Computed values

According to binary-encounter-Bethe (BEB) theory on G0W0 levels//ωB97X-D3(BJ), gaseous ReO(OMe) (name: methoxooxorhenium) (remark: not checked against measurements) has a total cross section for ionization by electron impact at 8 eV of 0.0397 Å², a total cross section for ionization by electron impact at 10 eV of 0.435 Å², a total cross section for ionization by electron impact at 12 eV of 1.07 Å², a total cross section for ionization by electron impact at 15 eV of 2.45 Å², a total cross section for ionization by electron impact at 20 eV of 4.94 Å² and a total cross section for ionization by electron impact at 30 eV of 8.41 Å².

According to binary-encounter-Bethe (BEB) theory on G0W0 levels//ωB97X-D3(BJ), gaseous W(C2Me2)(CO)5 (name: (2-butyne)pentacarbonyltungsten) (remark: not checked against measurements) has a total cross section for ionization by electron impact at 8 eV of 0.209 Å², a total cross section for ionization by electron impact at 10 eV of 1.43 Å², a total cross section for ionization by electron impact at 12 eV of 2.90 Å², a total cross section for ionization by electron impact at 15 eV of 5.09 Å², a total cross section for ionization by electron impact at 20 eV of 11.4 Å² and a total cross section for ionization by electron impact at 30 eV of 21.2 Å².

According to binary-encounter-Bethe (BEB) theory on G0W0 levels//ωB97X-D3(BJ), gaseous MoCp(OH) (name: (cyclopentadienyl)(hydroxo)molybdenum) (remark: not checked against measurements) has a total cross section for ionization by electron impact at 8 eV of 0.703 Å², a total cross section for ionization by electron impact at 10 eV of 1.88 Å², a total cross section for ionization by electron impact at 12 eV of 3.36 Å², a total cross section for ionization by electron impact at 15 eV of 5.99 Å², a total cross section for ionization by electron impact at 20 eV of 10.3 Å² and a total cross section for ionization by electron impact at 30 eV of 16.2 Å².

According to binary-encounter-Bethe (BEB) theory on G0W0 levels//ωB97X-D3(BJ), gaseous Co(MeCp)(CO) (name: carbonyl(methylcyclopentadienyl)cobalt) (remark: not checked against measurements) has a total cross section for ionization by electron impact at 8 eV of 0.0784 Å², a total cross section for ionization by electron impact at 10 eV of 0.769 Å², a total cross section for ionization by electron impact at 12 eV of 1.64 Å², a total cross section for ionization by electron impact at 15 eV of 3.50 Å², a total cross section for ionization by electron impact at 20 eV of 7.69 Å² and a total cross section for ionization by electron impact at 30 eV of 14.2 Å².

At the binary-encounter-Bethe (BEB) theory on G0W0 levels//ωB97X-D3(BJ) level, gaseous Mn(iPr-amd) (name: (N,N'-diisopropylacetamidinato)manganese) (remark: not checked against measurements) shows a total cross section for ionization by electron impact at 8 eV of 0.563 Å², a total cross section for ionization by electron impact at 10 eV of 1.47 Å², a total cross section for ionization by electron impact at 12 eV of 2.57 Å², a total cross section for ionization by electron impact at 15 eV of 5.57 Å², a total cross section for ionization by electron impact at 20 eV of 12.2 Å² and a total cross section for ionization by electron impact at 30 eV of 21.7 Å².

According to binary-encounter-Bethe (BEB) theory on G0W0 levels//ωB97X-D3(BJ), gaseous In(iPr-fmd)2 (name: bis(N,N'-diisopropylformamidinato)indium) (remark: not checked against measurements) has a total cross section for ionization by electron impact at 8 eV of 0.406 Å², a total cross section for ionization by electron impact at 10 eV of 1.61 Å², a total cross section for ionization by electron impact at 12 eV of 3.36 Å², a total cross section for ionization by electron impact at 15 eV of 9.08 Å², a total cross section for ionization by electron impact at 20 eV of 20.9 Å² and a total cross section for ionization by electron impact at 30 eV of 38.1 Å².

At the binary-encounter-Bethe (BEB) theory on Hartree-Fock orbitals with an ωB97M-V threshold level, gaseous SbMe2(NEt2) (name: (diethylamido)dimethylantimony) (remark: not checked against measurements) shows a total cross section for ionization by electron impact at 8 eV of 0.0810 Å², a total cross section for ionization by electron impact at 10 eV of 0.810 Å², a total cross section for ionization by electron impact at 12 eV of 1.78 Å², a total cross section for ionization by electron impact at 15 eV of 3.84 Å², a total cross section for ionization by electron impact at 20 eV of 9.08 Å² and a total cross section for ionization by electron impact at 30 eV of 16.6 Å².

At the binary-encounter-Bethe (BEB) theory on G0W0 levels//ωB97X-D3(BJ) level, gaseous La(tBu)Cl2 (name: (tert-butyl)dichlorolanthanum) (remark: not checked against measurements) shows a total cross section for ionization by electron impact at 8 eV of 0.0217 Å², a total cross section for ionization by electron impact at 10 eV of 0.497 Å², a total cross section for ionization by electron impact at 12 eV of 1.67 Å², a total cross section for ionization by electron impact at 15 eV of 5.04 Å², a total cross section for ionization by electron impact at 20 eV of 10.8 Å² and a total cross section for ionization by electron impact at 30 eV of 18.4 Å².

According to binary-encounter-Bethe (BEB) theory on G0W0 levels//ωB97X-D3(BJ), gaseous Ga(dmae) (name: (2-dimethylaminoethoxo)gallium) (remark: not checked against measurements) has a total cross section for ionization by electron impact at 8 eV of 0.0157 Å², a total cross section for ionization by electron impact at 10 eV of 0.548 Å², a total cross section for ionization by electron impact at 12 eV of 1.47 Å², a total cross section for ionization by electron impact at 15 eV of 3.19 Å², a total cross section for ionization by electron impact at 20 eV of 7.05 Å² and a total cross section for ionization by electron impact at 30 eV of 12.8 Å².

According to binary-encounter-Bethe (BEB) theory on G0W0 levels//ωB97X-D3(BJ), gaseous La(OH)2 (name: dihydroxolanthanum) (remark: not checked against measurements) has a total cross section for ionization by electron impact at 8 eV of 1.75 Å², a total cross section for ionization by electron impact at 10 eV of 2.61 Å², a total cross section for ionization by electron impact at 12 eV of 3.47 Å², a total cross section for ionization by electron impact at 15 eV of 4.90 Å², a total cross section for ionization by electron impact at 20 eV of 6.84 Å² and a total cross section for ionization by electron impact at 30 eV of 9.06 Å².

At the binary-encounter-Bethe (BEB) theory on G0W0 levels//ωB97X-D3(BJ) level, gaseous Rh(N2) (name: (dinitrogen)rhodium) (remark: not checked against measurements) shows a total cross section for ionization by electron impact at 8 eV of 0.126 Å², a total cross section for ionization by electron impact at 10 eV of 1.12 Å², a total cross section for ionization by electron impact at 12 eV of 2.25 Å², a total cross section for ionization by electron impact at 15 eV of 3.66 Å², a total cross section for ionization by electron impact at 20 eV of 5.78 Å² and a total cross section for ionization by electron impact at 30 eV of 8.61 Å².

According to binary-encounter-Bethe (BEB) theory on G0W0 levels//ωB97X-D3(BJ), gaseous MoCl2(PMe3) (name: dichloro(trimethylphosphine)molybdenum) (remark: not checked against measurements) has a total cross section for ionization by electron impact at 8 eV of 0.0879 Å², a total cross section for ionization by electron impact at 10 eV of 0.724 Å², a total cross section for ionization by electron impact at 12 eV of 2.33 Å², a total cross section for ionization by electron impact at 15 eV of 5.99 Å², a total cross section for ionization by electron impact at 20 eV of 12.3 Å² and a total cross section for ionization by electron impact at 30 eV of 20.5 Å².

According to binary-encounter-Bethe (BEB) theory on G0W0 levels//ωB97X-D3(BJ), gaseous In(NH3) (name: ammineindium) (remark: not checked against measurements) has a total cross section for ionization by electron impact at 8 eV of 2.19 Å², a total cross section for ionization by electron impact at 10 eV of 3.14 Å², a total cross section for ionization by electron impact at 12 eV of 4.06 Å², a total cross section for ionization by electron impact at 15 eV of 5.17 Å², a total cross section for ionization by electron impact at 20 eV of 6.53 Å² and a total cross section for ionization by electron impact at 30 eV of 8.26 Å².